According to RPBE, a 3-atom W cluster on Mo(110), with half a layer of O in threefold hollows (2×1) (lowest form found, including any reaction with the surface) (remark: the same calculation in r2SCAN+rVV10 missed its lab check; it reacts with the surface, and a lower structure may well be missing) has an island binding energy per atom with respect to well-separated adatoms (> 0 if bound) of 1.30 eV, a ΔE per atom relative to bulk metal of 0.92 eV and a per-atom atomisation energy of the adsorbed cluster into gas-phase atoms, leaving the clean slab of 6.74 eV. At the HSE06+D3(BJ)//r2SCAN+rVV10 level, a 2-atom Re cluster on β-Si3N4(10-10) with 4.5 NH2 and 4.5 NH per nm² (lowest form found, unreacted with the surface) (remark: the same calculation in r2SCAN+rVV10 missed its lab check; may include a change of the surface itself; the flat form isn't level) shows an island binding energy per atom with respect to well-separated adatoms (> 0 if bound) of 1.68 eV, a ΔE for detaching one adatom to infinite separation on the surface of 3.36 eV and a per-atom atomisation energy of the adsorbed cluster into gas-phase atoms, leaving the clean slab of 2.43 eV. At the r2SCAN+rVV10 level, Nb6 on θ-TaN(0001) terminated by a full NH layer in place of the next N (lowest-energy geometry found, no chemical reaction with the support) (remark: this method missed its lab check; a larger cell may hold a lower, longer shape; rests on an intact structure that is metastable against reacting with the surface; the program warned about an electronic state; the slab's magnetism may be an artefact; a cluster came too near its periodic image; an idealized termination) shows an island binding energy per atom with respect to well-separated adatoms (> 0 if bound) of -0.27 eV, a ΔE per atom relative to bulk metal of 1.91 eV, a per-atom atomisation energy of the adsorbed cluster into gas-phase atoms, leaving the clean slab of 4.85 eV, an E_4 + E_2 − E$_{N}$ (adsorbed clusters, N the total number of atoms) of -0.18 eV and an E_3 + E_3 − E$_{N}$ (adsorbed clusters, N the total number of atoms) of 1.48 eV. According to r2SCAN+rVV10, a 3-atom In nanocluster on the clean (10-10) face of wurtzite-type ZnO (lowest-energy geometry found, no chemical reaction with the support) (remark: this method missed its lab check) has an island binding energy per atom with respect to well-separated adatoms (> 0 if bound) of 0.02 eV, a ΔE for detaching one adatom to infinite separation on the surface of 0.24 eV and a per-atom atomisation energy of the adsorbed cluster into gas-phase atoms, leaving the clean slab of 2.36 eV. At the r2SCAN+rVV10 level, W_3 on unpassivated Ge(100) p(2×2) (buckled-dimer reconstruction) (best structure found, including reacted configurations) (remark: this method missed its lab check; may include a change of the surface itself; an atom lies within the surface; it reacts with the surface, and a lower structure may well be missing) shows an island binding energy per atom with respect to well-separated adatoms (> 0 if bound) of 0.16 eV. According to RPBE, Cu(100)-supported Fe2 cluster (lowest-energy geometry found, no chemical reaction with the support) (remark: the same calculation in r2SCAN+rVV10 missed its lab check) has an island binding energy per atom with respect to well-separated adatoms (> 0 if bound) of 0.44 eV, a ΔE for detaching one adatom to infinite separation on the surface of 0.89 eV, a ΔE per atom relative to bulk metal of 1.33 eV and a per-atom atomisation energy of the adsorbed cluster into gas-phase atoms, leaving the clean slab of 2.94 eV. According to rev-vdW-DF2, a 3-atom Re cluster on α-cristobalite SiO2(101) with 4.9 F per nm² (lowest form found, unreacted with the surface) (remark: the same calculation in r2SCAN+rVV10 missed its lab check; rests on an intact structure that is metastable against reacting with the surface; a cluster changed between flat and heaped in this method) has an island binding energy per atom with respect to well-separated adatoms (> 0 if bound) of 2.71 eV, a ΔE per atom relative to bulk metal of 5.22 eV and a per-atom atomisation energy of the adsorbed cluster into gas-phase atoms, leaving the clean slab of 2.86 eV. According to r2SCAN+rVV10, a 5-atom Pd cluster on bare Si(100), with buckled dimers (p(2×2)) (lowest form found, unreacted with the surface) (remark: this method missed its lab check; an atom lies within the surface; includes the cost of raising sunken adatoms to the surface; the intact adatom is only metastable; rests on an intact structure that is metastable against reacting with the surface; the flat form isn't level) has an island binding energy per atom with respect to well-separated adatoms (> 0 if bound) of 0.20 eV and a ΔE for detaching one adatom to infinite separation on the surface of 0.05 eV.